1. dissociation step *CCHCHCO → *CHCHC + *CO on the (111) facet of Rh: r2SCAN+rVV10//rev-vdW-DF2 (remark: the same calculation in rev-vdW-DF2 missed its lab check; the slab's lower magnetic state isn't used) barrier height from the adsorbed reactant to the transition state 0.92 eV
2. surface reaction C5* (ring) → CCCCC* on Mo(110), ring-C5: a ring of bare carbon atoms: r2SCAN+rVV10//rev-vdW-DF2 (remark: the same calculation in rev-vdW-DF2 missed its lab check) barrier height from the adsorbed reactant to the transition state 0.36 eV
3. CCCC* dissociation into CCC* and C* on the Si-terminated PtSi(011) surface (lattice parameters b < a < c): optB88-vdW//rev-vdW-DF2 (remark: the same calculation in rev-vdW-DF2 missed its lab check; the surface itself rearranges) barrier height from the adsorbed reactant to the transition state 2.93 eV
4. elementary step SiBrCl2* + * → SiBrCl* + Cl* on tetragonal MoSi2(112) with Si termination: optB88-vdW//rev-vdW-DF2 (remark: the same calculation in rev-vdW-DF2 missed its lab check; the saddle is mainly another motion than the bond's breaking) barrier height from the adsorbed reactant to the transition state 0.28 eV
5. the reaction W(C2H5)F2* → WF2* + C2H5* on W(110): RPBE//rev-vdW-DF2 barrier height from the adsorbed reactant to the transition state 0.63 eV
6. surface reaction cyclo[C(CH3)CH2CH2CH2CH](ads) → cyclo[C(CH3)CH2CH2CHCH](ads) + H(ads) on ScSi(010) with Sc/Si termination (cell with c < a < b): rev-vdW-DF2 (remark: this method missed its lab check; the program warned about an electronic state) barrier height from the adsorbed reactant to the transition state 0.63 eV, ETS relative to the gas-phase reactant -0.24 eV
7. the reaction TaCp(CO)2* → Ta(CO)2* + (Cp)* on Si-terminated TaSi2(10-12): r2SCAN+rVV10//rev-vdW-DF2 (remark: the same calculation in rev-vdW-DF2 missed its lab check; the surface itself rearranges; DFT didn't follow the whole path) barrier height from the adsorbed reactant to the transition state 2.49 eV
8. the reaction CH3CHCH2* → CH3CCH2* + H* on Cu(111): r2SCAN+rVV10//rev-vdW-DF2 (remark: the same calculation in rev-vdW-DF2 missed its lab check) barrier height from the adsorbed reactant to the transition state 1.42 eV, ETS relative to the gas-phase reactant 0.76 eV
9. CH3C(O)CHC(CH2)O* → CH3CCHC(CH2)O* + O* on the Si-terminated NiSi2(111) surface: optB88-vdW//rev-vdW-DF2 (remark: the same calculation in rev-vdW-DF2 missed its lab check) barrier height from the adsorbed reactant to the transition state 0.98 eV
10. the reaction N2* → 2 N* on Ru(0001) precovered with 5.9 NH per nm², 1.02 nm² cell: optB88-vdW//rev-vdW-DF2 (remark: the same calculation in rev-vdW-DF2 missed its lab check on clean surfaces' barriers; the barrier may be too high, as the path starts above the reactants' lowest state) barrier height from the adsorbed reactant to the transition state 2.06 eV, reverse Ea relative to isolated adsorbed products 2.62 eV, ETS relative to the gas-phase reactant 1.23 eV, transition-state energy relative to that on the clean surface, both referenced to the gas phase 0.41 eV
11. elementary step SiBr2Cl2* + * → SiBr2Cl* + Cl* on tetragonal WSi2(112) with Si termination: RPBE//rev-vdW-DF2 (remark: a lower path, on which other bonds change too, may exist; the reactant is unbound in this method, so this means little) barrier height from the adsorbed reactant to the transition state 0.82 eV
12. reaction Al(N(CH3)2)(CH3)* → Al(N(CH3)2)* + CH3* on Al/Sc-terminated Al3Sc(111): optB88-vdW//rev-vdW-DF2 (remark: the same calculation in rev-vdW-DF2 missed its lab check) barrier height from the adsorbed reactant to the transition state 1.37 eV
13. SiHOCH3* → SiOCH3* + H* on the Si-terminated NbSi2(10-12) surface: r2SCAN+rVV10//rev-vdW-DF2 (remark: the same calculation in rev-vdW-DF2 missed its lab check; the surface itself rearranges) barrier height from the adsorbed reactant to the transition state 0.06 eV
14. bond scission of adsorbed CH3CH(CH3)O that gives CH3C(CH3)O* and H* on nickel (111): rev-vdW-DF2 (remark: this method missed its lab check) barrier height from the adsorbed reactant to the transition state 0.86 eV
15. surface scission of the Ni–CH3CH(CH3)NCHCHNC(CH3)CH3 bond, Ni(CH3CH(CH3)NCHCHNC(CH3)CH3)* → Ni* + CH3CH(CH3)NCHCHNC(CH3)CH3*, on NiSi(111) with mixed Ni/Si termination: rev-vdW-DF2 (remark: this method missed its lab check; the saddle has no imaginary mode on a rigid slab; the barrier may be far too high, as the path may not begin at the reactant's lowest pose) barrier height from the adsorbed reactant to the transition state 0.72 eV
16. the reaction ZnCl* → Zn* + Cl* on Ir(111): r2SCAN+rVV10//rev-vdW-DF2 (remark: the same calculation in rev-vdW-DF2 missed its lab check) barrier height from the adsorbed reactant to the transition state 0.56 eV